thermal atomic layer deposition of ruthenium from (p-cymene)(1,3-cyclohexadiene)ruthenium and HCOOH on the Ru(101̄5) surface, doses: 10 Pa for 2 s then 100 Pa for 10 s, with 5 s purges, chd: 1,3-cyclohexadiene, cymene: p-cymene | a mean-field microkinetic model on RPBE//rev-vdW-DF2 (worse than guessing on published processes) (remark: this model missed its lab check; every site acts as a step edge in the model; the precursor already loosens a ligand as it lands; the model has no sink for the precursor's carbon, so any that stays limits growth; no growth of Ru; that may be false, as this functional puts deposition too far uphill) | net Ru deposition per ALD cycle at 100 °C: 0.056 atoms/nm²
thermally driven ALD of RuSi (pulse order: RuCl₄, SiH₂Cl₂) on the CsCl-type RuSi(110) surface terminated by ruthenium and silicon, doses: 10 Pa for 2 s then 100 Pa for 10 s, with 5 s purges | a mean-field microkinetic model on RPBE//rev-vdW-DF2 (worse than guessing on published processes) (remark: this model missed its lab check; growth from the precursor alone may be false; some by-products' volatility is assumed; self-limited growth, off the film's composition; the amount may depend on the film's assumed reach) | net Ru deposition per ALD cycle at 200 °C: 3.1 atoms/nm² | net Si deposition per ALD cycle at 200 °C: 4.6 atoms/nm² | net Ru deposition per ALD cycle at 300 °C: 3.9 atoms/nm² | net Si deposition per ALD cycle at 300 °C: 5.9 atoms/nm² | net Ru deposition per ALD cycle at 400 °C: 7.1 atoms/nm² | net Si deposition per ALD cycle at 400 °C: 11 atoms/nm²